DFT results

formula & symmetry & system & functional & result & experiment \\
\hline
higher manganese silicide Mn4Si7 & - & +0.8% uniaxial strain along [001] & HISS & theoretical band gap 1.49 eV & unstrained Mn4Si7 (P-4c2): band gap = 0.6 eV (from intrinsic conduction above 500 C, compositions MnSi1.73 to MnSi1.75) \\
zirconium aluminum indium nitride Zr12Al5InN6 & P-62m, #189 & - & DFT (r2SCAN) & volume 16.6 Å³/atom & - \\
calcium selenide Ca2Se3 & P-1, #2 & - & DFT-LDA & volume 24.5 Å³/atom & - \\
CoNiMn2 & P-6m2 & - & MACE-MPA-0 (machine-learned potential) & lowest optical phonon at the zone centre (negative if imaginary) 60.47 cm⁻¹ & - \\
manganese gallium sulfide Mn2Ga2S5 & P-3m1, #164 & no spin & DFT-LDA & density of states within about 0.4 eV of the Fermi level 0.610 states/eV per atom & - \\
molybdenum chromium boride MoCr3B4 & Pm, #6 & - & PBEsol+DMFT & largest lasting moment of a d shell in the paramagnet 0.347 μB; largest instantaneous moment of a d shell 1.927 μB; mass enhancement of the quasiparticles 1.290 & - \\
lead lanthanum bismuth oxide Pb2LaBiO6 & C2/m, #12 & - & hybrid DFT (HSE06) & theoretical smallest direct gap 2.825 eV & - \\
Au-Zn compound AuZn5 & F-43m, #216 & - & OFR2 & reflectance at 589 nm 77.03 %; refractive index at 589 nm 3.020; refractive index at 193 nm 0.641; extinction coefficient at 193 nm 1.834 & - \\